Computed values

GGA-PBE predicts that the potassium iridium sulfide KIrS₂ (R-3m) has an atomic volume of 20.3 Å3/atom. rev-vdW-DF2 predicts that cesium tetraiodogallate (P4₂/nmc) has an atomic volume of 50.1 Å3/atom. r²SCAN predicts that intermetallic GdPtCu₃Be (R3m) has an atomic volume of 13.9 Å3/atom. r²SCAN gives the calcium osmium oxide CaOs₂O₆ (R32) an atomic volume of 12.0 Å3/atom. r2SCAN+U gives lithium iron(III) oxide (C2/m) an atomic volume of 8.9 Å3/atom. r2SCAN+rVV10 gives SrI (Ibam) an atomic volume of 41.3 Å3/atom. r2SCAN+U gives FeHf(BO₃)₂ (P-1) an atomic volume of 10.1 Å3/atom. HSEsol gives NaBaAlP2 (Cmme) an atomic volume of 24.0 Å3/atom.